DFT results

the reactant complex of the gas-phase ligand exchange CuI + TiCl4 → CuCl + TiCl3I, singlet
functional: ωB97X-D3(BJ)
copper–iodine distance for the bond that the reaction cleaves: 2.37 Å
Mayer bond order for the copper–iodine bond that undergoes cleavage in the reaction: 1.06
titanium–chlorine distance for the bond that the reaction cleaves: 2.26 Å
Mayer bond order for the titanium–chlorine bond that undergoes cleavage in the reaction: 0.82
r_Cu–Cl (bond formed during the reaction): 2.20 Å
Cu-Cl Mayer bond order (bond formed by the reaction): 0.52